Rb₂SrIn [No. 123], lattice fixed to that of Ba₂SrIn
functional: r2SCAN
average distance from each atom to its closest neighbor: 3.875 angstrom
mean bond length between the Rb site and its 13 nearest neighbours: 4.182 angstrom

Cs₄ZnP₂ [No. 166], +1.6% (0001) biaxial strain, out-of-plane dimension fixed
functional: r2SCAN
calculated E_gap: 1.09 eV

Pb₃Sn₃SeS₅ [No. 8], (100) in-plane biaxial strain of +0.75%
functional: mBJ
calculated E_gap: 1.08 eV

Hg3BeSeTe3 [Pmm2]
functional: PBEsol
formation energy per atom: -0.19 eV atom⁻¹